First-principles data

aqueous cleavage of the Si-Sb bond of SiH2(OH)-SbH2 (a cluster model of antimony-doped silicon) by F⁻, 3 additional explicit H₂O, etchant at 1 mol L⁻¹, associative reaction path; LC-ωPBE-D3(BJ)/SMD//B3LYP-D4 (remark: this method missed its lab check; the change with temperature is unreliable); log10 of the Eyring rate constant per bond (s⁻¹) at 80 °C and 1 M etchant: 4.3
H3PO4-assisted hydrolysis of the Si–N bond in the silicon nitride cluster model Si(NH2)2F-N(SiH3)2 in aqueous solution, 3 additional explicit H₂O, etchant at 1 mol L⁻¹, associative reaction path; r2SCAN-D4/SMD//B3LYP-D4 (remark: this method missed its lab check; the change with temperature is unreliable; ωB97M-V's Si-N barriers are far below those from measured etch rates); log10 of the Eyring rate constant per bond (s⁻¹) at 80 °C and 1 M etchant: 7.7; log10 of the Eyring rate constant per bond (s⁻¹) at 160 °C and 1 M etchant: 6.8
Si–Si bond-breaking reaction in H2O solution between the F⁻ anion and an edge SiH2-Si unit of the H-saturated Si10 cage representing a silicon (100) facet, reactants plus 3 explicit H2O, etchant conc. 1 M, direct non-adduct route; LC-ωPBE-D3(BJ)/SMD//B3LYP-D4 (remark: this method missed its lab check; the change with temperature is unreliable); log10 of the Eyring rate constant per bond (s⁻¹) at 80 °C and 1 M etchant: -6.1
acidic B–O hydrolysis by H3O⁺(aq) in borosilicate glass modeled as the BF2–OSi(OH)3 cluster, 3 additional explicit H₂O, etchant at 1 mol L⁻¹, associative reaction path; PBE0-D3(BJ)/SMD//B3LYP-D4 (remark: this method missed its lab check; the change with temperature is unreliable; rough, as its top isn't a saddle; a lower path may exist; probably too high, as the hydronium must stay beside the bond); log10 of the Eyring rate constant per bond (s⁻¹) at 80 °C and 1 M etchant: 4.8; log10 of the Eyring rate constant per bond (s⁻¹) at 160 °C and 1 M etchant: 4.5
the aqueous cleavage of the In-O bond of [In(OH)3-OSi(OH)3]⁻ (a cluster model of a silicate of In) by water, 3 further explicit waters, in pure water, hydrolysis; PBE0-D3(BJ)/SMD//B3LYP-D4 (remark: this method missed its lab check; the change with temperature is unreliable; the metal has fewer neighbors than in many solids, so may react far more easily than its film; the metal may hold too few waters; ωB97M-V's barriers on metals are below measured ones; forms with a further bridge, which can be much lower, were left out); log10 of the per-bond transition state theory rate in s⁻¹ at 80 °C in pure H2O: 8.7; log10 of the per-bond transition state theory rate in s⁻¹ at 160 °C in pure H2O: 7.6
aqueous Si(OH)3-SiH3 + H2O reaction assisted by HF (Si–Si cleavage in a cluster model of silicon), 3 additional explicit H₂O, etchant at 1 mol L⁻¹, associative reaction path; LC-ωPBE-D3(BJ)/SMD//B3LYP-D4 (remark: this method missed its lab check; the change with temperature is unreliable); log10 of the Eyring rate constant per bond (s⁻¹) at 80 °C and 1 M etchant: -6.5
breaking in water of the silicon–oxygen bond of Si(OH)F2-OSiH3, a cluster mimicking SiO2, by NH2OH binding through its own oxygen, 3 additional explicit H₂O, etchant at 1 mol L⁻¹, associative reaction path; DLPNO-CCSD(T)/CBS//B3LYP-D4 plus ωB97M-V/SMD solvation (remark: this method missed its lab check; the change with temperature is unreliable); log10 of the Eyring rate constant per bond (s⁻¹) at 80 °C and 1 M etchant: -0.5
Si-N bond scission by aqueous HF in Si(NH2)2F-NHSiH3 (a model cluster for Si3N4), 3 additional explicit H₂O, etchant at 1 mol L⁻¹, associative reaction path; PBE0-D3(BJ)/SMD//B3LYP-D4 (remark: this method missed its lab check; the change with temperature is unreliable; probably overstates the barrier, as another protonated group would leave first; another path, with a much lower barrier, may be taken instead; ωB97M-V's Si-N barriers are far below those from measured etch rates); log10 of the Eyring rate constant per bond (s⁻¹) at 80 °C and 1 M etchant: 3.9
Si-O bond breaking by HF(aq) in SiO2 modeled as a SiF3-OSiH3 cluster, 3 additional explicit H₂O, etchant at 1 mol L⁻¹, associative reaction path; PBE0-D3(BJ)/SMD//B3LYP-D4 (remark: this method missed its lab check; the change with temperature is unreliable); log10 of the Eyring rate constant per bond (s⁻¹) at 80 °C and 1 M etchant: 5.8
Si-Si bond cleavage in SiH2(OH)-SiF3 (a cluster model of silicon) by HF2⁻ in aqueous solution, 3 additional explicit H₂O, etchant at 1 mol L⁻¹, associative reaction path; PBE0-D3(BJ)/SMD//B3LYP-D4 (remark: this method missed its lab check; the change with temperature is unreliable); log10 of the Eyring rate constant per bond (s⁻¹) at 80 °C and 1 M etchant: 6.3
aqueous cleavage of the Si-Si bond of SiH(OSiH3)(SiH3)-SiH3 (a cluster model of silicon's native oxide) by HF, 3 additional explicit H₂O, etchant at 1 mol L⁻¹, associative reaction path; r2SCAN-D4/SMD//B3LYP-D4 (remark: this method missed its lab check; the change with temperature is unreliable); log10 of the Eyring rate constant per bond (s⁻¹) at 80 °C and 1 M etchant: -1.0
Si–O bond cleavage by HF in the low-k organosilicate cluster model Si(CH3)2(OH)-OSiH3 in aqueous solution, 3 additional explicit H₂O, etchant at 1 mol L⁻¹, associative reaction path; DLPNO-CCSD(T)/CBS//B3LYP-D4 plus ωB97M-V/SMD solvation (remark: this method missed its lab check; the change with temperature is unreliable); log10 of the Eyring rate constant per bond (s⁻¹) at 80 °C and 1 M etchant: -2.4
Si-Si bond cleavage in SiF3-SiH3 (a cluster model of silicon) by HF2⁻ in aqueous solution, 3 additional explicit H₂O, etchant at 1 mol L⁻¹, associative reaction path; PBE0-D3(BJ)/SMD//B3LYP-D4 (remark: this method missed its lab check; the change with temperature is unreliable); log10 of the Eyring rate constant per bond (s⁻¹) at 80 °C and 1 M etchant: 3.3
aqueous cleavage of the As-O bond of As(OH)2-OAs(OH)2 (a cluster model of the native oxide of a III-V compound of As) by HF, reactants plus 3 explicit H2O, etchant conc. 1 M, direct non-adduct route; PBE0-D3(BJ)/SMD//B3LYP-D4 (remark: this method missed its lab check; the change with temperature is unreliable); log10 of the Eyring rate constant per bond (s⁻¹) at 80 °C and 1 M etchant: 0.9
Ge-Ge bond cleavage in GeH(GeH3)(OH)-GeH3 (a cluster model of germanium) by HF2⁻ in aqueous solution, reactants plus 3 explicit H2O, etchant conc. 1 M, direct non-adduct route; ωB97M-V/C-PCM//B3LYP-D4 (remark: this method missed its lab check; the change with temperature is unreliable; ωB97M-V's barriers for Ge and SiGe are far above those from measured etch rates); log10 of the Eyring rate constant per bond (s⁻¹) at 80 °C and 1 M etchant: -6.6
aq. H2O2 oxidation of SiH2(OH)-SnH3 (Si-Sn bond, SiGeSn cluster model), microsolvated by 3 additional H2O, c(etchant) = 1 mol/L, oxidation in multiple steps; DLPNO-CCSD(T)/CBS//B3LYP-D4 plus ωB97M-V/SMD solvation (remark: this method missed its lab check; the change with temperature is unreliable; a lower path may exist); log10 of the Eyring rate constant per bond (s⁻¹) at 80 °C and 1 M etchant: -1.7
the aqueous cleavage of the Si-O bond of Si(CH3)3-OSi(OH)3 (a cluster model of a silylated oxide or low-k film) by HF2⁻, 3 further explicit waters, etchant at 1 mol/L, associative path; ωB97M-V/C-PCM//B3LYP-D4 (remark: this method missed its lab check; the change with temperature is unreliable); log10 of the Eyring rate constant per bond (s⁻¹) at 80 °C and 1 M etchant: -2.1
the aqueous cleavage of the Si-N bond of Si(NH2)2(OH)-NHSiH3 (a cluster model of silicon nitride) by OH⁻, 3 further explicit waters, etchant at 1 mol/L, associative path; PBE0-D3(BJ)/SMD//B3LYP-D4 (remark: this method missed its lab check; the change with temperature is unreliable; ωB97M-V's Si-N barriers are far below those from measured etch rates); log10 of the Eyring rate constant per bond (s⁻¹) at 80 °C and 1 M etchant: 2.7
In-P bond breaking by HBr(aq) in InP modeled as an InCl2(H2O)-PH2 cluster, via initial addition of the incoming ligand to the metal, 1 M etchant as a preformed complex, 3 added explicit waters; r2SCAN-D4/SMD//B3LYP-D4 (remark: this method missed its lab check; the change with temperature is unreliable; the metal has fewer neighbors than in many solids, so may react far more easily than its film; the metal may hold too few waters; ωB97M-V's barriers on metals are below measured ones); log10 of the pseudo-first-order Eyring rate constant per bond in s⁻¹ at 80 °C and 1 mol/L preassociated etchant: 7.3
the aqueous cleavage of the Mo-O bond of MoO2(OH)-OMoO2OH (a cluster model of MoO3) by HF, 3 further explicit waters, etchant at 1 mol/L, a path on which the metal first binds the new group; DLPNO-CCSD(T)/CBS//B3LYP-D4 plus ωB97M-V/SMD solvation (remark: this method missed its lab check; the change with temperature is unreliable; the metal has fewer neighbors than in many solids, so may react far more easily than its film; the metal may hold too few waters; ωB97M-V's barriers on metals are below measured ones; forms with a further bridge, which can be much lower, were left out); log10 of the Eyring rate constant per bond (s⁻¹) at 80 °C and 1 M etchant: -0.3
aqueous etch step in which HF2⁻ breaks the Si-O bond of the SiF3-OSi(CH3)3 cluster (a model for a silylated oxide or low-k layer), 3 additional explicit H₂O, etchant at 1 mol L⁻¹, associative reaction path; LC-ωPBE-D3(BJ)/SMD//B3LYP-D4 (remark: this method missed its lab check; the change with temperature is unreliable; rough, as its top isn't a saddle); log10 of the Eyring rate constant per bond (s⁻¹) at 80 °C and 1 M etchant: 6.2
the aqueous cleavage of the Si-H bond of SiH(SiH3)2-H (a cluster model of silicon) by F⁻, 4 further explicit waters, etchant at 1 mol/L, associative path; PBE0-D3(BJ)/SMD//B3LYP-D4 (remark: this method missed its lab check; the change with temperature is unreliable); log10 of the Eyring rate constant per bond (s⁻¹) at 80 °C and 1 M etchant: -4.1
Al-Sb bond breaking by HCl(aq) in AlSb modeled as an Al(OH)2(H2O)-SbH2 cluster, via initial addition of the incoming ligand to the metal, 1 M etchant as a preformed complex, 3 added explicit waters; PBE0-D3(BJ)/SMD//B3LYP-D4 (remark: this method missed its lab check; the change with temperature is unreliable; the metal has fewer neighbors than in many solids, so may react far more easily than its film; the metal may hold too few waters; ωB97M-V's barriers on metals are below measured ones); log10 of the pseudo-first-order Eyring rate constant per bond in s⁻¹ at 80 °C and 1 mol/L preassociated etchant: 6.9
the aqueous cleavage of the Si-N bond of Si(NH2)2-NH in the ring Si(NH2)2NH(SiH2NH)2 (a cluster model of silicon nitride) by water, 3 further explicit waters, in pure water, associative path; PBE0-D3(BJ)/SMD//B3LYP-D4 (remark: this method missed its lab check; the change with temperature is unreliable; ωB97M-V's Si-N barriers are far below those from measured etch rates); log10 of the per-bond transition state theory rate in s⁻¹ at 80 °C in pure H2O: 0.6; log10 of the per-bond transition state theory rate in s⁻¹ at 160 °C in pure H2O: 1.3